First-principles data

P21/c-phase ZrO₂ doped with vanadium (12.5% of cation sites), charge-balanced by cation vacancies (3.12% of cation sites), stress-free, one quasi-random Zr27V4O64 cell
functional: r2SCAN+rVV10
average transverse effective charge Z*_T of V: 5.14 e
average transverse effective charge Z*_T of Zr: 5.40 e
average transverse effective charge Z*_T of O: -2.60 e